## monoclinic ZrO₂, Ru incorporated on the Zr sublattice, charge 0, spin 1, about C1 symmetry, nucleus: Zr with 7 O at 2.05 to 2.26 Å, 3.17 Å from the atom with the most spin
PBEsol on HSE06 geometries results
remark: hardly checked against measurements for such a metal; the isotropic part lacks core polarization
axial ⁹¹Zr hyperfine coupling b (A∥ = a + 2b): -1.22 MHz

## alpha-quartz SiO2 [P3221], S on O's site next to Sn on Si's site, net spin 1 μB at charge +3 and 0 μB at charge +2, in a metastable form at charge +3
r2SCAN results
remark: it has rearranged away from the named sites; one charge is never the lowest (negative U); an unsure charge correction; one charge would lose its carrier to a band; such energies were too low in their lab check
vertical emission energy if radiative (electron capture at charge +3): 6.05 eV
vertical photoionization energy (hole release from charge +3): 0.56 eV

## monoclinic HfO₂ [P2₁/c, monoclinic], Zr incorporated on the Hf sublattice next to La incorporated on the Hf sublattice, charge 0, spin 1/2, about C1 symmetry, nucleus: Hf with 7 O at 2.02 to 2.29 Å, 3.89 Å from the atom with the most spin
HSE06 results
net spin on the atom (in its Voronoi cell): 0.005 electrons
net p spin on the atom (in its PAW sphere): 0.001 electrons
net d spin on the atom (in its PAW sphere): 0.002 electrons

## gaseous PH2(NMe2), name: (dimethylamino)phosphine
binary-encounter-Bethe (BEB) theory on G0W0 levels//ωB97X-D3(BJ) results
remark: not checked against measurements
electron energy at the peak of the ionization cross section: 70 eV